Simulation summary

According to r²SCAN, Al2Fe3La [No. 191] has an absorption of a small sphere in water (400 to 700 nm) of 16 μm²/μm³ and an absorption of a small sphere in water (700 to 1350 nm) of 4.5 μm²/μm³.

According to r²SCAN, Mg3IrGa [Pmmn] has an absorption of a small sphere in water (400 to 700 nm) of 19 μm²/μm³ and an absorption of a small sphere in water (700 to 1350 nm) of 7.2 μm²/μm³.

According to r²SCAN, Ca2Pd4Si3Zn [No. 115] has an absorption of a small sphere in water (400 to 700 nm) of 33 μm²/μm³ and an absorption of a small sphere in water (700 to 1350 nm) of 5.0 μm²/μm³.

According to r²SCAN, La3IrAl3Ge2 [P-62m] has an absorption of a small sphere in water (400 to 700 nm) of 10 μm²/μm³ and an absorption of a small sphere in water (700 to 1350 nm) of 3.0 μm²/μm³.